Simulation summary

aqueous cleavage of the Si-P bond of SiH2(OH)-PH2 (a cluster model of phosphorus-doped silicon) by HF, 3 additional explicit H₂O, etchant at 1 mol L⁻¹, associative reaction path
functional: DLPNO-CCSD(T)/CBS//B3LYP-D4 plus ωB97M-V/SMD solvation
remark: this method missed its lab check
Gibbs energy of the reactant complex relative to the separated reactants (25 °C): 27.1 kJ/mol
Gibbs energy of the first transition state relative to the separated reactants (Si-F forms and 2 H transfers, 25 °C): 67.8 kJ/mol
Gibbs energy of the intermediate relative to the separated reactants (adduct, 25 °C): 59.4 kJ/mol
Gibbs energy of the product complex relative to the separated reactants (25 °C): -71.3 kJ/mol

N adsorbed on clean Cu(110), coverage 8.4 nm⁻², reaction N(g) → N(surface), 0.72 nm² supercell
functional: RPBE//r2SCAN+rVV10
remark: r2SCAN+rVV10 missed its lab check; a rebuilt layer, which a real surface needn't reach
mean reaction energy (from zero up to this coverage): -3.98 eV

gas-phase DEA reaction SiClBrI + e⁻ → SiBrI + Cl⁻
functional: CCSD(T)//ωB97X-D3(BJ)
remark: not checked against measurements
thermochemical threshold energy at 0 K: -0.68 eV

Zn and Nb co-doped wurtzite GaN (16.7% and 8.33% of cation sites, respectively), fully relaxed, one Ga36Zn8Nb4N48 SQS, lowest unconstrained polarization switching pathway found for 48 f.u.
functional: HSE06 on r2SCAN+rVV10 geometries
remark: not checked against measurements
switching barrier: 102.2 meV per formula unit

IrYGe2 (Immm), r2SCAN-optimized geometry with lattice parameters a < b < c
functional: LAK
mean Fermi velocity: 5.65 ×10⁵ m/s

InGaZnO4 (P2/m), interstitial Cr, with its cations ordered, in the lowest form on its migration path
functional: r2SCAN
remark: depends on the cell's size; a rival form or path lies close; not checked against measurements
relaxation volume (charge +3, Fermi level at the valence band top): 29.3 Å³
relaxation volume (charge +3, Fermi level at the conduction band bottom): 38.8 Å³

Rh(111) (clean surface), O atom (in CO; bonded to C; one of 2 alike) of reacted dicobalt hexacarbonyl tert-butylacetylene (split into C10H10Co2O4 (on Rh) and 2 × CO (on Rh)), 1.01 nm⁻² coverage
functional: RPBE ΔSCF on r2SCAN+rVV10 geometries
remark: not checked against measurements; other products may be lower
core-level O 1s binding-energy shift (relative to O bonded to C in gaseous CCTBA, after adding the adsorbate-free surface's work function): -4.00 eV

a-HfO2 with an OH site density of 6.7 sites/nm², reaction C4H12NOSi* + H2 → C4H13NOSi + H* at a full inhibitor layer of bis(dimethylamino)dimethylsilane (bound by SiMe2(NMe2)2 + H* → SiC4H12N* + C2H7N; 1.7 per nm²), 1.19 nm² supercell, gas pressure 10 Pa
functional: transition-state theory on ωB97M-V//r2SCAN+rVV10
remark: r2SCAN+rVV10 missed its lab check on layers' densities and losses; one patch of a glass that a learned potential made
log10 of the net rate per site in s⁻¹, ignoring competing reactions (150 °C): -20.3
log10 of the net rate per site in s⁻¹, ignoring competing reactions (250 °C): -14.8
log10 of the net rate per site in s⁻¹, ignoring competing reactions (350 °C): -11.2
log10 of the net rate per site in s⁻¹, ignoring competing reactions (450 °C): -8.8

wurtzite GaN doped with Zn on 12.5% of cation sites and charge-compensated by vacancies on 4.17% of the N sites, 0 GPa, Ga42Zn6N46 quasirandom supercell, single configuration
functional: HSE06
remark: this method missed its lab check
calculated band gap (counting any defect levels): 1.8 eV

polar o-ZrO2 with 6.25% of the cations replaced by La and 1.56% of the O sites left vacant as compensation, biaxially strained (0%) (111) film, one Zr30La2O63 special quasi-random supercell, monodomain state, direction 1 the long axis and direction 3 the polar axis, with P measured from fluorite
functional: PBEsol
remark: not checked against measurements
piezoelectric constant e33: -1.52 C/m²
piezoelectric constant e31: -1.47 C/m²
piezoelectric constant e32: -1.75 C/m²
piezoelectric constant e15: -0.28 C/m²
piezoelectric constant e24: 0.73 C/m²

a-InZnO (In:Zn = 1:1), O atom (neighbours Zn at 1.95 Å (which has 5 O), Zn at 1.98 Å (4 O), Zn at 2.07 Å (5 O), In at 2.24 Å (6 O)), undefected host, quenched structure no. 2, broadening width 1 eV, energies corrected to reproduce the experimental peak in ZnO
functional: LAK with a full core hole on r2SCAN geometries
remark: such values missed their lab check; a learned potential made the glass
onset of the O K-edge absorption (where the cross-section reaches 0.25 Mb): 531.88 eV
centroid of the O K-edge absorption (over 528 to 548 eV): 538.26 eV
peak energy of the O K-edge absorption (1st of 2 peaks): 534.4 eV
peak energy of the O K-edge absorption (2nd of 2 peaks): 536.9 eV

a-SiO2 with an OH site density of 4.1 sites/nm², reaction O-H* + Ru(tmm)(CO)3 → O-Ru(CO)3(tmm·H)* (Ru(tmm)(CO)3 = tricarbonyl(trimethylenemethane)ruthenium) at a full inhibitor layer of pivalic acid (bound by tBuCOOH + OH* → C5H9O2* + H2O; 2.8 per nm²), less one molecule per cell,, 1.45 nm² supercell, gas pressure 10 Pa
functional: transition-state theory on optB88-vdW//r2SCAN+rVV10
remark: not checked against measurements; an unconfirmed saddle; one patch of a glass that a learned potential made; the slab has a lower form; with estimated vibrations
Arrhenius activation energy of the reaction from the adsorbed state (250 °C): 1.54 eV
log10 of the rate constant of the reaction from the adsorbed state in s⁻¹ (250 °C): -2.0
log10 of the reverse rate constant in s⁻¹ (250 °C): 1.1
log10 of the forward rate per site in s⁻¹, ignoring the reverse reaction (250 °C): -7.2